Calculated properties

We ran PBEsol on K3AsP2 (space group C2/c) (uniaxial [100] strain of +1.6%, laterally clamped) (remark: doubtful) and found that its reciprocal of the direction-averaged inverse hole effective mass is 2.339 m_0.
We ran MS0 on Ti2N2O (space group Cmc21) (remark: doubtful) and found that its reciprocal of the direction-averaged inverse hole effective mass is 1.948 m_0.
When Os2As2TeSe (space group P-1) is calculated with r2SCAN, the reciprocal of the direction-averaged inverse hole effective mass is 0.635 m_0.
When fcc argon (+1.6% equibiaxial strain in (111)) is calculated with LDA, the reciprocal of the direction-averaged inverse hole effective mass is 1.886 m_0, the elastic strain energy is 0.654 meV per atom and the half-trace of the in-plane stress tensor (compression negative) is 0.206 GPa.
When TiMo2S8 (space group P-3m1) is calculated with GFN1-xTB (tight binding) (remark: doubtful), the reciprocal of the direction-averaged inverse hole effective mass is 1.996 m_0.
When CsSrCO3F (space group P-6m2) is calculated with GLLB-SC (remark: doubtful), the reciprocal of the direction-averaged inverse hole effective mass is 2.747 m_0.
When Y6WS12 (space group R-3) is calculated with LDA, the reciprocal of the direction-averaged inverse hole effective mass is 0.571 m_0.
When C2Cl4N3P (space group Cmcm) (-0.5% equibiaxial strain in (001)) is calculated with SCAN+rVV10, the reciprocal of the direction-averaged inverse hole effective mass is 2.007 m_0.
When InGaAl3P5 (space group R3m) (+3.6% equibiaxial strain in (0001)) is calculated with LDA, the reciprocal of the direction-averaged inverse hole effective mass is 0.270 m_0.
When C30H20 (space group P-1) (under 2 GPa) is calculated with r2SCAN+D3(BJ) (remark: doubtful: the cell isn't fully relaxed), the reciprocal of the direction-averaged inverse hole effective mass is 5.419 m_0.
When Cd2HgMgTe4 (space group Cm) is calculated with LDA, the reciprocal of the direction-averaged inverse hole effective mass is 0.146 m_0.
When Sc2VAsO8 (space group I-4) (-1% uniaxial strain along [001]) is calculated with r2SCAN (remark: doubtful), the reciprocal of the direction-averaged inverse hole effective mass is 2.516 m_0.
We ran PBEsol on K2NiF4-type calcium orthogermanate (space group I4/mmm) (+0.75% equibiaxial strain in (100)) and found that its reciprocal of the direction-averaged inverse hole effective mass is 1.231 m_0, its median optical excitation energy is 8.788 eV, its elastic strain energy is 1.127 meV per atom and its half-trace of the in-plane stress tensor (compression negative) is 2.359 GPa.
We ran r2SCAN+rVV10 on RhTeBr (space group P3m1) (remark: doubtful) and found that its reciprocal of the direction-averaged inverse hole effective mass is 1.556 m_0.
When LaBiO3 (space group C2/m) is calculated with N12 (remark: doubtful), the reciprocal of the direction-averaged inverse hole effective mass is 3.310 m_0.
When Cd2ZnWO6 (space group P21/c) (shear strain of +4.5% between the [001] and [010] directions) is calculated with PBEsol, the reciprocal of the direction-averaged inverse hole effective mass is 0.698 m_0, the elastic strain energy is 4.146 meV per atom and the τ is 2.561 GPa.
When β-aluminium titanate (space group Cmcm) (+2.4% (001) biaxial strain, out-of-plane dimension fixed) is calculated with r2SCAN, the reciprocal of the direction-averaged inverse hole effective mass is 1.007 m_0, the elastic strain energy is 16.93 meV per atom and the half-trace of the in-plane stress tensor (compression negative) is 10.94 GPa.
When MgCd2HgS4 (space group I-42m) (uniaxial [100] strain of +1.6%) is calculated with PBEsol, the reciprocal of the direction-averaged inverse hole effective mass is 0.369 m_0, the median optical excitation energy is 5.387 eV, the elastic strain energy is 0.494 meV per atom and the uniaxial stress (+ tensile, − compressive) is 0.449 GPa.
When C10H10F6IN2P (space group C2/m) is calculated with rVV10 (remark: doubtful), the reciprocal of the direction-averaged inverse hole effective mass is 1.610 m_0.
We ran PBEsol on Au2ZnSiS3Se (space group Cm) (remark: doubtful: it relaxed to a cell whose proportions differ from the given one's by over 8%) and found that its reciprocal of the direction-averaged inverse hole effective mass is 0.492 m_0, its Voigt–Reuss–Hill shear modulus is 15.87 GPa, its Hill-averaged Young's modulus is 42.05 GPa, its median optical excitation energy is 4.213 eV and its Hill-averaged Poisson ratio is 0.325.
When Sn4H8N2S2 (space group C2/c) (+1% biaxial strain in the (001) plane) is calculated with rVV10, the reciprocal of the direction-averaged inverse hole effective mass is 2.225 m_0, the elastic strain energy is 0.274 meV per atom and the half-trace of the in-plane stress tensor (compression negative) is 0.247 GPa.
When Mg2CdS2Te (space group Cmc21) (+1.5% equibiaxial strain in (001)) is calculated with PBEsol (remark: doubtful), the reciprocal of the direction-averaged inverse hole effective mass is 1.740 m_0.
When chalcopyrite copper aluminium diselenide (space group I-42d) (+3% equibiaxial strain in (100)) is calculated with GLLB-SC, the reciprocal of the direction-averaged inverse hole effective mass is 0.445 m_0.
When Li7TaO6 (space group R3) (+1% equibiaxial strain in (10-10)) is calculated with r2SCAN-L, the reciprocal of the direction-averaged inverse hole effective mass is 1.286 m_0.